[SG4] Al2AsIn3N2P2 (space group Pm), +1% uniaxial deformation along [001]: strain energy Es = 0.724 meV per atom, longitudinal stress in uniaxial tension (+) or compression (−) = 1.236 GPa
[PET-OMat-S (machine-learned potential)] La2NiAl4Ge2 (space group I4/mmm), +2.4% biaxial strain in the (100) plane: strain energy Es = 10.94 meV per atom, average in-plane normal stress (+ tensile, − compressive) = 3.521 GPa
[r²SCAN-L] AgAuPt6 (space group P4/mmm), biaxially strained by +3% in the (001) plane (remark: doubtful): strain energy Es = 13.72 meV per atom
[PET-OMAD-S (machine-learned potential)] GeSi2O6 (space group C222), +0.8% biaxial strain in the (001) plane: strain energy Es = 0.672 meV per atom, average in-plane normal stress (+ tensile, − compressive) = 0.913 GPa
[PBEsol] GaNbO4 (space group C2/m), -0.75% uniaxial deformation along [100]: strain energy Es = 0.390 meV per atom, longitudinal stress in uniaxial tension (+) or compression (−) = -1.284 GPa
[PBEsol] NaBiTi2O6 (space group R3), +1.2% biaxial strain in the (0001) plane: strain energy Es = 3.135 meV per atom, average in-plane normal stress (+ tensile, − compressive) = 3.802 GPa
[PET-MAD-S 1.6 (machine-learned potential)] In3N7Sc4 (space group I4/mmm), biaxially strained by +1% in the (001) plane: strain energy Es = 2.452 meV per atom, average in-plane normal stress (+ tensile, − compressive) = 3.226 GPa
[EAM (force field)] Cu5Ni3 (space group P4mm), +1% uniaxial deformation along [110]: strain energy Es = 0.541 meV per atom, longitudinal stress in uniaxial tension (+) or compression (−) = 1.454 GPa